According to r²SCAN on HSE06 geometries, the Cr_{Si} defect in beta-Si3N4 (P6_3/m) (charge 0, spin 1, about Cs symmetry, nucleus: Si with 4 N at 1.73 Å, 3.04 Å from the atom with the most spin) has a Voronoi atomic spin population ρ of 0.005 electrons.
According to r²SCAN on HSE06 geometries, the (O_{C} + As_{Si}) complex in 4H-SiC (4H polytype, charge +2, spin 1/2, on the hexagonal site of C and the quasi-cubic site of Si, about Cs symmetry, nucleus: C with 4 Si at 1.86 to 1.90 Å, 4.62 Å from the atom with the most spin, mean of 2 alike) has a Voronoi atomic spin population ρ of 0.019 electrons.
At the DD-PBE0 on HSE06 geometries level, the Ga_{Sn} defect in tetragonal rutile SnO2 (charge +1, spin 1, about C2v symmetry, nucleus: Sn with 6 O at 2.02 to 2.19 Å, 2.19 Å from the atom with the most spin, mean of 2 alike) shows a Voronoi atomic spin population ρ of -0.006 electrons.
At the PBEsol on HSE06 geometries level, the (O_{i} + F_{i}) complex in diamond cubic Si (charge 0, spin 1/2, about Cs symmetry, nucleus: Si with 4 Si at 2.34 to 2.36 Å, 5.39 Å from the atom with the most spin, mean of 2 alike) (remark: this charge is never the stable one) shows a Voronoi atomic spin population ρ of 0.026 electrons.
According to DD-PBE0 on HSE06 geometries, the Fe_{Ga} defect in InGaZnO4 (P2/m) (Ga and Zn ordered in rows, charge +1, spin 2, about Cs symmetry, nucleus: In with 6 O at 2.13 to 2.33 Å, 3.66 Å from the atom with the most spin, mean of 2 alike) has a Voronoi atomic spin population ρ of 0.003 electrons.
According to r²SCAN on HSE06 geometries, the (V_{Si} + F_{O}) complex in Si2N2O (Cmc2_1) (charge -1, spin 1, about C1 symmetry, nucleus: F with 1 Si at 1.58 Å, part of the defect, 3.01 Å from the atom with the most spin) has a Voronoi atomic spin population ρ of 0.000 electrons.
According to PBEsol on HSE06 geometries, the Fe_{Hf} defect in HfZrO4 (Pc) (polar orthorhombic phase, Hf and Zr in alternate (001) planes, charge +2, spin 2, about C1 symmetry, nucleus: Fe with 6 O at 1.79 to 1.94 Å, part of the defect and with the most spin) (remark: a lower, rearranged state exists; the ground state is unsure) has a Voronoi atomic spin population ρ of 2.240 electrons.
At the PBEsol on HSE06 geometries level, the Fe_{i} defect in alpha-quartz SiO2 (charge +1, spin 3/2, about C2 symmetry, nucleus: Si with 4 O at 1.60 to 1.65 Å, 3.25 Å from the atom with the most spin, mean of 2 alike) shows a Voronoi atomic spin population ρ of 0.001 electrons.
According to PBEsol on HSE06 geometries, a vacancy of As in zinc-blende GaAs (F-43m) (charge 0, spin 1/2, about Cs symmetry, nucleus: As with 4 Ga at 2.45 to 2.46 Å, 6.28 Å from the atom with the most spin, mean of 2 alike) (remark: this charge is never the stable one) has a Voronoi atomic spin population ρ of 0.018 electrons.
At the r²SCAN on HSE06 geometries level, Cu on Hf's site in monoclinic HfO2 (P21/c) (charge -1, spin 1, about C1 symmetry, nucleus: Hf with 7 O at 2.04 to 2.24 Å, 3.08 Å from the atom with the most spin) (remark: the ground state is unsure) shows a Voronoi atomic spin population ρ of -0.004 electrons.
At the r²SCAN on HSE06 geometries level, the N_{i} defect in β-Ga2O3 (charge +1, spin 1, about Cs symmetry, nucleus: Ga with 4 O at 1.83 to 1.86 Å, 3.08 Å from the atom with the most spin) shows a Voronoi atomic spin population ρ of 0.001 electrons.
At the r²SCAN on HSE06 geometries level, a vacancy of Mg in MgO (Fm-3m) (charge 0, spin 1, about D4h symmetry, nucleus: O with 5 Mg at 2.01 to 2.06 Å, 3.05 Å from the atom with the most spin, mean of 4 alike) (remark: HSE06, which gave the structure, may spread the hole too far) shows a Voronoi atomic spin population ρ of 0.084 electrons.
According to PBEsol on HSE06 geometries, Si on N's site in wurtzite AlN (P63mc) (charge 0, spin 1/2, about C1 symmetry, nucleus: Al with 4 N at 1.87 to 1.90 Å, 4.84 Å from the atom with the most spin, mean of 2 alike) has a Voronoi atomic spin population ρ of 0.007 electrons.
According to HSE06, a vacancy of Ge next to a vacancy of Ge in diamond-cubic Ge (Fd-3m) (at the measured lattice, charge -3, spin 1/2, about C1 symmetry, nucleus: Ge with 3 Ge at 2.49 to 2.53 Å, 4.29 Å from the atom with the most spin) (remark: probably depends on the cell's size; sensitive to the k-mesh) has a Voronoi atomic spin population ρ of -0.061 electrons, a spin-up minus spin-down s occupation in the atom's PAW sphere of -0.017 electrons and an integrated p spin density inside the atomic PAW sphere of -0.023 electrons.
According to DD-PBE0 on HSE06 geometries, the (V_{O} + V_{La}) complex in hexagonal La2O3 (P-3m1) (charge -2, spin 1/2, on the O site with 4 La at a mean 2.39 Å, about Cs symmetry, nucleus: La with 6 O at 2.31 to 2.83 Å, with the most spin) has a Voronoi atomic spin population ρ of 0.216 electrons.
At the r²SCAN on HSE06 geometries level, the P_{i} defect in ZB InP (charge 0, spin 1/2, about Cs symmetry, nucleus: P with 4 In at 2.52 to 2.56 Å, 4.16 Å from the atom with the most spin, mean of 2 alike) shows a Voronoi atomic spin population ρ of 0.012 electrons.